Within r²SCAN+rVV10, Ti_4/SiO2(101) (α-cristobalite, 2.4 OSiMe3 nm⁻², 2.4 OH nm⁻²) (remark: this method missed its lab check; reactions weren't searched for, so a lower one may exist) is found to have an energy of the configuration with broken surface bonds relative to the lowest-energy intact one of -5.97 eV. Within DFT (PBEsol), a 3-atom Mg cluster on θ-TaN(0001) with a full layer of NH in the sites of the next N (remark: an idealized termination; the same calculation in r2SCAN+rVV10 missed its lab check; reactions weren't searched for, so a lower one may exist) is found to have an energy of the configuration with broken surface bonds relative to the lowest-energy intact one of -1.34 eV. Within r²SCAN+rVV10, Fe2 cluster adsorbed on monolayer MoSe2 (remark: this method missed its lab check; reactions weren't searched for, so a lower one may exist) is found to have an energy of the configuration with broken surface bonds relative to the lowest-energy intact one of -2.32 eV. Within r²SCAN+rVV10, a supported 2-atom In cluster on adsorbate-free C54-TiSi2(001) (remark: the thin slab distorts; the surface is metastable, as it has a lower form; this method missed its lab check; reactions weren't searched for, so a lower one may exist) is found to have an energy of the configuration with broken surface bonds relative to the lowest-energy intact one of -0.08 eV. a cluster of 5 Pd atoms on the bare GaAs(110) surface was studied in r²SCAN+rVV10 (remark: this method missed its lab check; reactions weren't searched for, so a lower one may exist), where its energy of the configuration with broken surface bonds relative to the lowest-energy intact one equals -0.78 eV. Within r²SCAN+rVV10, a 2-atom Mn cluster on TiN(111) terminated by a complete NH layer at the positions of the next N layer (remark: an idealized termination; this method missed its lab check; reactions weren't searched for, so a lower one may exist) is found to have an energy of the configuration with broken surface bonds relative to the lowest-energy intact one of -1.44 eV.